tetragonal zirconium oxide sulfide(100) slab in P4/nmm, 19.9 Å film by r2SCAN+D3(BJ) -> surface energy 1.25 J/m²
delafossite CuGaO2 in R-3m, (11-20) surface, 7.4 Å film by optB88-vdW (remark: doubtful: it includes the strain energy of another functional's geometry) -> surface energy 1.23 J/m²
tetragonal sodium tetrahydridoborate(001) slab in P42/nmc, 14.5 Å film by PET-OMat-S (machine-learned potential) -> surface energy 0.12 J/m²
rhombohedral ordered Hg0.5Zn0.5Se0.5Te0.25S0.25(11-20) slab in R3m, 4.3 Å film by PET-OMAD-S (machine-learned potential) -> surface energy 0.18 J/m²
RuCo in P-3m1, (10-10) surface, 9.2 Å film by SevenNet-l3i5 (machine-learned potential) -> surface energy 3.33 J/m²
rhombohedral AuAg3(11-20) slab in R-3m, 4.3 Å film by EAM (force field) -> surface energy 1.12 J/m²
CoCu2 in I4/mmm, (110) surface, 6.9 Å film by MACE-MPA-0 (machine-learned potential) -> surface energy 1.64 J/m²
orthorhombic tungsten hemicarbide(001) slab in Pbcn, 10.4 Å film by PBE (remark: doubtful: it includes the strain energy of another functional's geometry) -> surface energy 3.42 J/m²
trigonal HfTiVN3(11-20) slab in P3m1, 7.7 Å film by r2SCAN+rVV10 (remark: doubtful: it includes the strain energy of another functional's geometry) -> surface energy 2.94 J/m²
hexagonal Be2Cr(10-10) slab in P63/mmc, 7.3 Å film by LDA (remark: doubtful: it includes the strain energy of another functional's geometry) -> surface energy 3.67 J/m²
orthorhombic Ni2GaAs(010) slab in Pmc21, 5.8 Å film by PBE -> surface energy 1.25 J/m²
rhombohedral PbSnO2(11-20) slab in R3m, 5.7 Å film by PET-OMAD-S (machine-learned potential) -> surface energy 0.11 J/m²
tetragonal LaSbTe(100) slab in P4/nmm, 6.6 Å film by MACE-MPA-0 (machine-learned potential) -> surface energy 0.83 J/m²
L10 NiPt(110) slab, 9.5 Å film by LDA (remark: doubtful: it includes the strain energy of another functional's geometry) -> surface energy 2.65 J/m²
Ca3SSe2 in P-6m2, (11-20) surface, 6.1 Å film by PET-OMat-S (machine-learned potential) -> surface energy 0.73 J/m²
ilmenite-type zinc metagermanate(11-20) slab, 10.1 Å film by PET-MAD-S 1.6 (machine-learned potential) -> surface energy 1.41 J/m²
tetragonal Fe3Ni2(110) slab in I4/mmm, 3.5 Å film by PET-OMat-S (machine-learned potential) -> surface energy 2.45 J/m²
CuAl2-type chromium diantimonide(101) slab in I4/mcm, 10.8 Å film by r²SCAN (remark: doubtful: it includes the strain energy of another functional's geometry) -> surface energy 0.47 J/m²
hexagonal SrLa(11-20) slab in P-6m2, 3.9 Å film by PBE (remark: doubtful: it includes the strain energy of another functional's geometry) -> surface energy 0.57 J/m²
rhombohedral calcium subnitride(11-20) slab in R-3m, 3.6 Å film by PBEsol -> surface energy 0.67 J/m²
monoclinic Sc2InN3(100) slab in C2/m, 20.4 Å film by MACE-MPA-0 (machine-learned potential) -> surface energy 1.02 J/m²
trigonal PtSeTe(11-20) slab in P3m1, 9.8 Å film by PBE (remark: doubtful: it includes the strain energy of another functional's geometry) -> surface energy 0.80 J/m²
tetragonal InPbTe2(110) slab in P4/mmm, 6.3 Å film by PET-OMat-S (machine-learned potential) -> surface energy 0.10 J/m²
zinc-blende CdSe in F-43m, (110) surface, 10.8 Å film by PBE+D3(BJ) (remark: doubtful: it includes the strain energy of another functional's geometry) -> surface energy 0.46 J/m²